MgO (space group Fm-3m, cubic), Co_Mg defect, charge +2, spin 1/2, about D3d symmetry, nucleus: Co with 6 O at 1.92 Å, part of the defect and with the most spin / HSE06 (remark: transition-metal guests' couplings missed their lab check; the orbital term is left out, and may be large) / one-third of the trace of the ⁵⁹Co hyperfine tensor -99.7 MHz / ⁵⁹Co dipolar hyperfine term A_dip (A∥ = A_iso + 2A_dip) 138 MHz
tetragonal SrTiO3 (space group I4/mcm), Co on Ti's site, charge -1, spin 2, about C1 symmetry, nucleus: Co with 6 O at 1.85 to 2.03 Å, part of the defect and with the most spin / r2SCAN on HSE06 geometries (remark: transition-metal guests' couplings missed their lab check; the ground state is unsure; some of the distortion may be the host's own; the orbital term is left out, and may be large; in a test radical the isotropic part was over 25% off the all-electron value) / one-third of the trace of the ⁵⁹Co hyperfine tensor -133 MHz / ⁵⁹Co dipolar hyperfine term A_dip (A∥ = A_iso + 2A_dip) 40.8 MHz
sinoite (Si2N2O), Co_Si defect, charge 0, spin 5/2, about C1 symmetry, nucleus: Co with 1 O at 1.78 Å and 3 N at 1.81 to 1.84 Å, part of the defect and with the most spin / HSE06 (remark: transition-metal guests' couplings missed their lab check; the orbital term is left out, and may be large) / one-third of the trace of the ⁵⁹Co hyperfine tensor -132 MHz / ⁵⁹Co dipolar hyperfine term A_dip (A∥ = A_iso + 2A_dip) -6.19 MHz
monoclinic ZrO2 (space group P2_1/c, monoclinic), Co_Zr defect, charge +1, spin 2, about C1 symmetry, nucleus: Co with 6 O at 1.73 to 2.19 Å, part of the defect and with the most spin / PBEsol on HSE06 geometries (remark: transition-metal guests' couplings missed their lab check; a lower, rearranged state exists; the ground state is unsure; another electronic state than HSE06's; the orbital term is left out, and may be large) / one-third of the trace of the ⁵⁹Co hyperfine tensor -70.2 MHz / ⁵⁹Co dipolar hyperfine term A_dip (A∥ = A_iso + 2A_dip) 4.59 MHz